Simulation summary

When a (11-20) slab of ZrTi3Ta16N24 (No. 149) is calculated with r2SCAN, the work function is 3.82 eV.
When NaBa4Al2B8O18Cl3 (No. 102) is calculated with r2SCAN, the shear modulus is 37 GPa and the Young's modulus is 93 GPa.
When Ca3Mg2Cu2Sb4 (P-3m1) (gap: own, wavelength: 589, thickness: 500) is calculated with r2SCAN with spin-orbit coupling, the calculated excess of the least direct gap over the band gap with spin-orbit coupling is 0.78 eV, the calculated height of the onset of absorption above the band gap with spin-orbit coupling is 1.09 eV, the refractive index at 589 nm with spin-orbit coupling is 4.84 and the birefringence at 589 nm with spin-orbit coupling is 0.208.
We ran r2SCAN on WTe9O30 (R-3) and found that its bulk modulus is 107 GPa.
When Mn2Ru6N (No. 164) is calculated with r2SCAN, the density is 10.85 g/cm³, the cohesive energy is 5.58 eV/atom and the states at Fermi level is 0.685 per eV per atom.
We ran r2SCAN+rVV10 on zincblende InSb (temperature: 300) and found that its lattice thermal conductivity in its best direction at 300 K by the Boltzmann equation in r2SCAN is 15.72 W/(m K), its mean lattice thermal conductivity with one isotope of each element at 300 K by the Boltzmann equation in r2SCAN is 15.84 W/(m K), its share of the heat-carrying phonons' scattering that is by four-phonon collisions in r2SCAN with dispersion forces at 300 K is 24 %, its free path beyond which half of the heat is carried at 300 K by the Boltzmann equation in r2SCAN is 341.1 nm, its lattice thermal conductivity along a at 300 K by the Boltzmann equation in r2SCAN is 15.72 W/(m K) and its lattice thermal conductivity along b at 300 K by the Boltzmann equation in r2SCAN is 15.72 W/(m K). In experiments on it, the thermal conductivity is 0.18 W/(cm K), or 18 W/(m K) (300 K).
We ran HSE06 on baddeleyite TiO2 and found that its calculated band gap is 3.91 eV. Experiment gives TiO2 (anatase, I41/amd) a band gap of 3.25 eV.
When VSbO5 (No. 15) is calculated with r2SCAN+rVV10, the net moment is 0.00 μB/atom.
When Hg3TaF6 (No. 12) is calculated with r2SCAN+rVV10, the energy of formation is -2.43 eV/atom.
When LiLaMg2 (P4/nmm) is calculated with r2SCAN, the shear modulus is 22 GPa and the Young's modulus is 54 GPa.
When ZnAl2Se3 (No. 156) is calculated with HSE06+D3, the calculated least direct gap is 2.25 eV, the calculated band gap with spin-orbit coupling is 1.93 eV, the density is 4.27 g/cm³ and the energy above competing phases is 100 meV/atom.
We ran HSE06 on ZrSnO4 (No. 13) and found that its net moment is 0.00 μB/atom.
When a (21-30) slab of CaScAsF2 (No. 186) is calculated with r2SCAN, the surface energy is 0.74 J/m2.
We ran r2SCAN+rVV10 on AgMg2InS4 (No. 65) and found that its energy of formation is -1.10 eV/atom.
We ran rev-vdW-DF2 on TlBiO2 (No. 8) and found that its density is 9.88 g/cm³ and its energy above competing phases is 89 meV/atom.
When Ca3Fe2O7 (No. 4) is calculated with HSE06, the calculated least direct gap is 0.62 eV.
We ran r2SCAN+rVV10 on CuGaGe2P4 (No. 121) and found that its density is 4.35 g/cm³, its energy above competing phases is 15 meV/atom and its cohesive energy is 3.91 eV/atom.
We ran r2SCAN+rVV10 on ZnSnP2 (No. 115) and found that its volume is 22.3 Å³/atom.
When Sc3Bi2Se (No. 70) is calculated with r2SCAN, the density is 7.05 g/cm³, the energy above competing phases is 47 meV/atom, the cohesive energy is 4.33 eV/atom and the states at Fermi level is 0.44 per eV per atom.
When Rb2BrCl5 (P21/m) is calculated with HSE06, the calculated least direct gap is 3.80 eV and the calculated band gap with spin-orbit coupling is 3.75 eV.
We ran r2SCAN+rVV10 on NF3·HF (No. 2) and found that its energy of formation is -0.89 eV/atom.
We ran r2SCAN on LuSe2 (Immm) and found that its least plasma energy over polarisations is 0.82 eV, its ratio of the second-greatest to the greatest of the three principal plasma energies is 0.33, its share of sunlight that a flat surface absorbs is 59 %, its plasmonic quality −ε1/ε2 at 1064 nm is 1.12, its reflectance at 1064 nm is 45 % and its contrast of the reflectance between polarisations at 1064 nm is 65 points.
When Si2P2O (No. 164) is calculated with r2SCAN+rVV10, the volume is 18.1 Å³/atom.
When the (10-1) surface of Ni3Si2 (P21/m) (no spin) is calculated with r2SCAN, the work function is 4.83 eV.